amorphous form of InGaZnO4, O atom (neighbours In at 2.11 Å (which has 5 O), In at 2.12 Å (5 O), In at 2.13 Å (5 O); 2.81 Å from the defect) at an O vacancy (charge 0; the missing O was bonded to 1 In, 1 Ga and 1 Zn; nearest metals Ga at 1.7 Å, Zn at 1.8 Å, In at 2.4 Å, Zn at 3.2 Å and In at 3.4 Å), 1 eV line broadening, absolute energy scale set by the measured peak of ZnO by r2SCAN with half a core hole (remark: not checked against measurements; a learned potential made the glass) -> peak absorption cross section at the oxygen K edge (1st peak out of 3) 1.42 Mb, σ_abs at O K-edge peak 2 of 3 0.65 Mb, peak absorption cross section σ_peak at the oxygen K edge (3rd peak out of 3) 0.55 Mb
a-InGaZnO (In:Ga:Zn = 5:1:3), O atom (neighbours Zn at 1.96 Å (which has 4 O), In at 2.04 Å (5 O), In at 2.15 Å (5 O), In at 2.41 Å (6 O)), no defects, quench #4, broadening = 1 eV, energy calibrated to expt. ZnO peak by LAK with a full core hole on r2SCAN geometries (remark: not checked against measurements; a learned potential made the glass) -> peak absorption cross section at the oxygen K edge (1st peak out of 2) 0.89 Mb, σ_abs at O K-edge peak 2 of 2 0.78 Mb
a-InGaZnO (In:Ga:Zn = 1:1:2), O atom (of a hydroxyl; neighbours Zn at 2.01 Å (which has 4 O), Zn at 2.08 Å (5 O), In at 2.36 Å (6 O); H at 0.970 Å; 0.97 Å from the defect) at interstitial H (charge +1; as a hydroxyl; nearest metals Zn at 2.4 Å, Zn at 2.6 Å, Zn at 2.9 Å, In at 2.9 Å and In at 3.4 Å), 1 eV line broadening, absolute energy scale set by the measured peak of ZnO by r2SCAN with half a core hole (remark: not checked against measurements; a learned potential made the glass) -> peak absorption cross section at the oxygen K edge (1st peak out of 4) 0.99 Mb, σ_abs at O K-edge peak 2 of 4 1.12 Mb, peak absorption cross section σ_peak at the oxygen K edge (3rd peak out of 4) 0.67 Mb, O K-edge NEXAFS peak height (absolute cross section, 4th of 4 peaks) 0.55 Mb